DFT results

magnesium platinum germanide (Mg₃Pt₁₂Ge) (#123), neutral Mg antisite on the Pt site (site 3 of 5), 32 atoms per supercell
functional: PBEsol
electronic DOS in a window of about ±0.4 eV centered on the Fermi energy: 0.629 states/eV per atom

(1 0 1) ThCr2Si2-type RbCo₂Se₂ surface (#139), 11.0 Å thick layer
functional: HSE06
remark: doubtful: it includes the strain energy of another functional's geometry
surface energy: 0.26 J/m2

LaSF (#194), neutral vacant F site, relative to the pure elements, supercell of 24 atoms
functional: WC
defect formation energy: 5.74 eV

AlSCl (P21/m)
functional: OFR2
calculated largest eigenvalue gap in the neighborhood of the Fermi level: 3.960 eV
calculated electronic gap between occupied and empty levels: 3.960 eV

MgAg₄Al₂ intermetallic (#166), (0001) surface plane, 13.9 Å thick layer
functional: HSE06
remark: doubtful: it includes the strain energy of another functional's geometry
surface energy: 0.65 J/m2

(1 0 1) gamma-SrRh₂As₂ surface, 11.4 Å thick layer
functional: r2SCAN
electronic DOS in a window of about ±0.2 eV centered on the Fermi energy: 0.400 states/eV per atom

ordered In₀.₈₇₅Ga₀.₁₂₅P₀.₈₇₅As₀.₁₂₅ (#6), neutral vacant In site (site 4 of 7), relative to the pure elements, supercell of 32 atoms
functional: PBEsol
defect formation energy: 3.47 eV

LaAg2SnGe (I4mm), Ga substituting for Ge, 1 in 5
functional: r2SCAN+D3(BJ)
electronic DOS in a window of about ±0.4 eV centered on the Fermi energy: 0.282 states/eV per atom

Ce₂TeSeF₂ (#99)
functional: PBEsol
ρ_calc: 7.084 g/cm³
average nearest-neighbour interatomic distance: 2.716 Å
avg. distance from Te to its 13 NNs: 3.365 Å
avg. distance from Se to its 13 NNs: 3.310 Å

calcium ruthenium cobalt boride (Ca₂Ru₃CoB₄) (#115), Pd dopant on a Ru site (site 3 of 3), 1/12 substitution
functional: r2SCAN
substitution energy: -0.23 eV

barium palladium bismuth phosphide (BaPd₄BiP₂) (#123), neutral vacant Pd site, relative to the pure elements, supercell of 32 atoms
functional: HSE06
remark: doubtful: it includes the strain energy of another functional's geometry
defect formation energy: 1.23 eV

VNbW2O10 (P4mm), neutral O vacancy (next to 1 V), 28-atom cell
functional: PBEsol
remark: doubtful: the moment doesn't fit the electron count, so bands are partly filled on this k-mesh
electronic DOS in a window of about ±0.4 eV centered on the Fermi energy: 0.311 states/eV per atom
near-EF spin polarization: -1.28 %
total magnetic moment per cell: 2.981 μ_B
largest atomic spin magnetic moment: 1.310 μ_B

Ta2NbP3 (R32)
functional: PBEsol
electronic DOS in a window of about ±0.2 eV centered on the Fermi energy: 0.160 states/eV per atom
isotropic shear modulus μ (Hill approximation): 130.1 GPa
Young's modulus (Voigt–Reuss–Hill average): 323.5 GPa
elastic stiffness c11: 300.9 GPa
elastic stiffness c12: 121.8 GPa
elastic stiffness c13: 165.9 GPa

Co₂AgAl₃ intermetallic (#123)
functional: LDA
electronic DOS in a window of about ±0.2 eV centered on the Fermi energy: 0.537 states/eV per atom

Ir₃Ni intermetallic (#123), neutral Ni antisite on the Ir site (next to 12 Ir), 32-atom cell, Ir-rich growth conditions
functional: HSE06
remark: doubtful: it includes the strain energy of another functional's geometry
defect formation energy: 0.47 eV

YNiCu intermetallic (#51), neutral vacant Ni site, relative to the pure elements, supercell of 24 atoms
functional: LDA
remark: doubtful: it includes the strain energy of another functional's geometry
defect formation energy: 1.15 eV

Ga2Al9InP6Sb6 (Pm), far pair
functional: r2SCAN
E_int of the pair (< 0 for attraction): 0.013 eV

ordered Sn₀.₅Ge₀.₅Se₀.₅Te₀.₅ (#160)
functional: LAK
remark: doubtful: it includes the strain energy of another functional's geometry
formation energy per atom: -0.12 eV/atom

silver manganese selenide (AgMnSe₂) (#164), (112̄0) surface plane, 3.8 Å thick layer
functional: r2SCAN+rVV10
surface energy: 0.42 J/m2

V2HfMoO8 (Cmm2)
functional: r2SCAN
remark: doubtful: the run may have ended in a false, metastable or unconverged electronic or spin state
net spin moment: 0.30 μB per atom

Sc2RhZn (P4/mmm)
functional: PET-OMat-S (machine-learned potential)
atomic volume: 17.8 A^3/atom

PdNiP (P4/nmm), (100) surface, 7.1 Å film
functional: PBEsol
electronic DOS in a window of about ±0.2 eV centered on the Fermi energy: 0.518 states/eV per atom

TiTaPtAl₃ intermetallic (#38), (0 1 0) surface plane, 11.6 Å thick layer
functional: TASK
electronic DOS in a window of about ±0.2 eV centered on the Fermi energy: 0.460 states/eV per atom

vanadium iron sulfide (VFe₄S₄) (#87)
functional: r2SCAN
electronic DOS in a window of about ±0.4 eV centered on the Fermi energy: 0.709 states/eV per atom
near-EF spin polarization: -14.04 %
largest atomic spin magnetic moment: 2.442 μ_B